## PdV4S8 in I-4m2
DFT (r2SCAN) results
⟨V_Bader⟩(Pd): 18.0 Å3
⟨V_Bader⟩(V): 9.2 Å3
⟨V_Bader⟩(S): 21.9 Å3

## Ba3ZrRu2O9 in P63/mmc
DFT (r2SCAN) results
magnetic moment at the Ru site: 0.52 μB

## C6H22Cl4N2Sn in P-1, Mössbauer signal from 119Sn nuclei
r2SCAN+rVV10 results
isomer shift (IS) at the Sn site relative to CaSnO3 or SnO2: 1.62 mm/s
QS(Sn): 4.55 mm/s
electric field gradient V_zz at Sn: -54.8 ×10²¹ V/m²
asymmetry parameter η of the Sn EFG tensor: 0.03

## Zr2TiNiPd3As4 in Pm
DFT (r2SCAN) results
avg. Bader charge (Zr): 1.68 e
avg. Bader charge (Ti): 1.44 e
avg. Bader charge (Ni): -0.15 e
avg. Bader charge (Pd): -0.47 e
avg. Bader charge (As): -0.81 e

## Ta3Al2Si4 in C2
DFT (r2SCAN) results
imaginary part of the dielectric constant due to interband transitions at 0.5 eV: 28
imaginary part of the dielectric constant due to interband transitions at 0.75 eV: 23
imaginary part of the dielectric constant due to interband transitions at 1 eV: 27
imaginary part of the dielectric constant due to interband transitions at 1.25 eV: 24
imaginary part of the dielectric constant due to interband transitions at 1.5 eV: 20
imaginary part of the dielectric constant due to interband transitions at 2 eV: 17

## NbSn5 in Pmma
DFT (r2SCAN) results
⟨V_Bader⟩(Nb): 17.8 Å3
⟨V_Bader⟩(Sn): 26.2 Å3

## Li4TaN3 in Ibca
r2SCAN with spin–orbit coupling results
magnitude of the valence-band spin splitting: 0.00 meV
valence-band linear Rashba/Dresselhaus spin-splitting coefficient: 0.00 eV Å
CB spin splitting: 0.00 meV
conduction-band spin-splitting coefficient α: 0.00 eV Å

## GaSn4Se6 in Cc
r2SCAN+rVV10 results
plasma frequency: 1.75 eV
rms band velocity at the Fermi level: 5.04 ×10⁵ m/s
ρ_0λ product: 82.9 ×10⁻¹⁶ Ω m²
ħω_p,min: 0.37 eV
ħω_p (max): 2.63 eV
ρ × λ (best axis): 37.0 ×10⁻¹⁶ Ω m²

## Ti5Sb3 in Pnma
DFT (r2SCAN) results
calculated band-gap energy: 0.0 eV

## KSrPuCl6 in P-31c
r2SCAN+rVV10 results
ΔH_f: -2.6 eV/atom

## Fr2AgGa3F12 in R-3m
DFT (r2SCAN) results
ΔH_f: -2.8 eV/atom

## C14H8N2 in C2/c
hybrid DFT (HSE06) results
calculated band-gap energy: 3.7 eV